Computed values

Crystal  Symmetry  System  Method  Remark  Result
(1 1 0) CuBiSF2 surface  Cmcm  7.3 Å film  r2SCAN  -  surface energy γ 0.26 J/m²
Co6BGe2  P-62m  -  HSE06  -  maximum site-projected spin moment 1.520 μB
(0 0 1) clinopyroxene manganese metagermanate surface  -  7.7 Å film  HSE06  not the ground state  surface energy γ 1.18 J/m²
TaCo6Ge6  P6/mmm  -  PBEsol  -  N(E) within ~0.4 eV of EF 0.735 states/eV per atom; G_VRH 114.5 GPa; Young's modulus (Voigt–Reuss–Hill average) 289.5 GPa; C11 348.8 GPa; C12 114.5 GPa; C13 118.6 GPa